First-principles data

A neutral P vacancy defect in AsP2Rb2 [Fmmm, orthorhombic] (calculated in a cell of 30 atoms) was studied in DFT-LDA, where its total magnetization of the cell equals 0.995 μ_B and its maximum site-projected spin moment equals 0.309 μ_B.